compound  case  theory  remark  energy relative to 0.5 perovskite BaTiO3 + 0.5 perovskite CaTiO3 [meV per formula unit]
Ba-site-substituted BaTiO3 in the perovskite structure (4 Ca per 8 f.u.)  one quasi-random cell, stress-free  DFT (PBEsol)  not checked against measurements; the perovskite cell's tilts and polarity may come from its cation order  147.2